Crystal  Space group  System  Functional  Result
orthorhombic C1 Si1  Pmma, #51  pressurized to 8 GPa  DFT-r2SCAN  longest C–neighbour distance in the first coordination sphere 1.555 Å; volume strain ε_V -5.120 %
orthorhombic ordered Hf0.75Ti0.25C  Pmmm, #47  under biaxial strain of -1% in the (001) plane  DFT-PBEsol  longest C–neighbour distance in the first coordination sphere 2.304 Å; out-of-plane strain ε_⊥ for the (001) orientation 0.541 %
Ta3TiC4  Pmmm  -1.5% uniaxial strain along [010]  DFT-PBE  longest C–neighbour distance in the first coordination sphere 2.246 Å; average lateral strain 0.212 %
Ta3VC4  P21/m  -2% biaxial strain in the (001) plane  DFT-PBEsol  longest C–neighbour distance in the first coordination sphere 2.220 Å; out-of-plane strain ε_⊥ for the (001) orientation 1.444 %
monoclinic C1 Ge1 Si2  Cm, #8  under biaxial strain of -1.2% in the (010) plane  DFT-PBE  longest C–neighbour distance in the first coordination sphere 2.016 Å; out-of-plane strain ε_⊥ for the (010) orientation 0.805 %
orthorhombic ordered TaW0.5Mo0.5C2  Amm2, #38  under biaxial strain of +1.5% in the (010) plane  DFT-r2SCAN  longest C–neighbour distance in the first coordination sphere 2.309 Å; out-of-plane strain ε_⊥ for the (010) orientation -0.509 %
orthorhombic C1 Se1 Sn1 Zn1  I2_12_12_1, #24  +1.5% axial strain in the [010] direction  DFT-PBE  longest C–neighbour distance in the first coordination sphere 2.187 Å; average lateral strain -0.548 %
orthorhombic C1 N3 Nb2 Ti2  Pmmm, #47  +1% axial strain in the [010] direction  DFT-PBEsol  longest C–neighbour distance in the first coordination sphere 2.178 Å; average lateral strain -0.150 %
orthorhombic C7 Hf3 Nb2 Ti2  Imm2, #44  -  DFT-PBEsol  longest C–neighbour distance in the first coordination sphere 2.294 Å
monoclinic C4 Mo1 Ta1 Zr2  C2/m, #12  under biaxial strain of +1.5% in the (100) plane  DFT-r2SCAN  longest C–neighbour distance in the first coordination sphere 2.340 Å; out-of-plane strain ε_⊥ for the (100) orientation -0.924 %
orthorhombic C1 N2 Nb3  Pmmn, #59  under biaxial strain of -2% in the (001) plane  DFT-PBE  longest C–neighbour distance in the first coordination sphere 2.191 Å; out-of-plane strain ε_⊥ for the (001) orientation 1.883 %
monoclinic C2 N2 Se2 Sr1  C2/c, #15  -1.2% axial strain in the [001] direction  DFT-PBEsol  longest C–neighbour distance in the first coordination sphere 1.188 Å; average lateral strain 0.261 %
orthorhombic C3 Ge1 Pb4  Amm2, #38  under biaxial strain of -2% in the (010) plane  DFT-r2SCAN  longest C–neighbour distance in the first coordination sphere 2.477 Å; out-of-plane strain ε_⊥ for the (010) orientation 1.579 %
orthorhombic C1 N1 Nb2  Imm2, #44  under biaxial strain of +1% in the (001) plane  DFT-PBE  longest C–neighbour distance in the first coordination sphere 2.277 Å; out-of-plane strain ε_⊥ for the (001) orientation -0.576 %
orthorhombic C5 Hf2 Nb1 Ti2  Imm2, #44  under biaxial strain of +2% in the (001) plane  DFT-r2SCAN  longest C–neighbour distance in the first coordination sphere 2.315 Å; out-of-plane strain ε_⊥ for the (001) orientation -0.925 %
orthorhombic C1 Si2 Sn1  Pmm2, #25  pressurized to 3 GPa  DFT-PBE  longest C–neighbour distance in the first coordination sphere 1.901 Å; volume strain ε_V -2.894 %
orthorhombic C1 Si7  Amm2, #38  under biaxial strain of -1.2% in the (100) plane  DFT-r2SCAN  longest C–neighbour distance in the first coordination sphere 2.133 Å; out-of-plane strain ε_⊥ for the (100) orientation 0.722 %
Hf3CN2  P21/m  +2% biaxial strain in the (001) plane  DFT-r2SCAN  longest C–neighbour distance in the first coordination sphere 2.295 Å; out-of-plane strain ε_⊥ for the (001) orientation -1.199 %
Ta6NbC7  Immm  -0.5% biaxial strain in the (001) plane  DFT-r2SCAN  longest C–neighbour distance in the first coordination sphere 2.246 Å; out-of-plane strain ε_⊥ for the (001) orientation 0.291 %
orthorhombic C2 Ta1 Zr1  Pmm2, #25  -  DFT-PBEsol  longest C–neighbour distance in the first coordination sphere 2.340 Å
monoclinic CaCH2O3Cl  C2/m, #12  under biaxial strain of -1% in the (001) plane  DFT-r2SCAN  longest C–neighbour distance in the first coordination sphere 1.259 Å; out-of-plane strain ε_⊥ for the (001) orientation 0.840 %
orthorhombic ordered YRe2Si0.5Ge0.5C  Amm2, #38  under biaxial strain of -3.6% in the (001) plane  DFT-r2SCAN  longest C–neighbour distance in the first coordination sphere 1.946 Å; out-of-plane strain ε_⊥ for the (001) orientation 3.595 %
monoclinic C2 Hf1 Mo1 N2 Zr2  Cm, #8  under biaxial strain of +0.75% in the (001) plane  DFT-r2SCAN  longest C–neighbour distance in the first coordination sphere 2.467 Å; out-of-plane strain ε_⊥ for the (001) orientation -0.565 %
monoclinic B1 C1 Co2 Fe2  Pm, #6  -3% axial strain in the [100] direction  DFT-PBEsol  longest C–neighbour distance in the first coordination sphere 1.920 Å; average lateral strain 1.323 %